Calculated properties

Crystal	Space group	System	Method	Remark	Result
CoMn2O6	C2/m	-	r2SCAN+D3(BJ)	not the ground state	average spacing between neighboring layers 4.479 Å
Ru3Cr	Imm2	-	DFT-r2SCAN	-	electronic DOS in a window of about ±0.2 eV centered on the Fermi energy 0.969 states/eV per atom; ⟨vF⟩ 4.158 10⁵ m/s
Y2CF2	-	(11-20)-oriented film, about 7 Å thick, orientation given in the ordered crystal's axes, with scandium in place of the outermost yttrium	HSEsol	-	ionization potential (IP) 4.3 eV
Ca2Cu4SiGe	P-3m1	Zn substituting for Cu (next to 3 Cu and 3 Si), 1 in 16	DFT-r2SCAN	-	substitutional energy 0.1 eV
Nb2Ta2TiC4	Cm	-	PET-OMat-S (machine-learned potential)	-	Voigt–Reuss–Hill shear modulus 146.6 GPa; isotropic Young's modulus in the Voigt–Reuss–Hill (VRH) scheme 365.3 GPa; maximum phonon frequency at Γ (simulation cell) 718.0 1/cm; formation energy referenced to the I4/m phases of TiNb4C4 and TiTa4C4 -1.358 meV atom⁻¹; isotropic Poisson ratio (VRH) 0.246; longitudinal wave velocity of the polycrystalline aggregate 6.718 km s⁻¹
lautite (CuAsS)	Pnma	(110) face, 7.1 Å thick layer	vdW-DF3-opt2	-	electronic DOS in a window of about ±0.2 eV centered on the Fermi energy 0.149 states/eV per atom
Sr2SbBr	I41/amd	-	PET-MAD-S 1.6 (machine-learned potential)	-	enthalpy of formation -1.8 eV per atom
Ti5MnIr6	Immm	Pd substituting for Ir (13-fold site), 1 in 12	vdW-DF-cx	doubtful: it includes the strain energy of another functional's geometry	substitutional energy 0.7 eV
Cu6HfZr2As6	P-31m	-	DFT-r2SCAN	-	electronic DOS in a window of about ±0.4 eV centered on the Fermi energy 0.177 states/eV per atom; formation energy referenced to the P-3m1 phases of Cu2HfAs2 and Cu2ZrAs2 0.552 meV atom⁻¹
ZrSc15Pt8Zn4	R3m	-	DFT-r2SCAN	-	electronic DOS in a window of about ±0.4 eV centered on the Fermi energy 0.642 states/eV per atom
AuURbTe3	Cmcm	(110) face, 8.3 Å thick layer	PET-OMat-S (machine-learned potential)	-	E_surf 0.3 J/m^2
HgNaKTe2	I-4m2	neutral missing K atom (v_K), 25-atom cell, chemical potentials of the pure elements	MACE-MPA-0 (machine-learned potential)	-	E_f 2.1 eV
ScYB4	P6/mmm	Hf incorporated on the Y sublattice (Hf_Y), sublattice concentration 1/9	rev-vdW-DF2	doubtful: it includes the strain energy of another functional's geometry	substitutional energy -1.0 eV
RuPb2	P42/mnm	-	r2SCAN+rVV10+SOC	-	atomic volume 26 A^3/atom
TaSc6O12	R-3	(11-20) face, 9.2 Å thick layer	DFT-HSE06	-	electron affinity χ 1.5 eV
MgNiIn5	P4/mmm	Ag substituting for Mg, 1 in 4	DFT (LDA)	doubtful: it includes the strain energy of another functional's geometry	substitutional energy 0.6 eV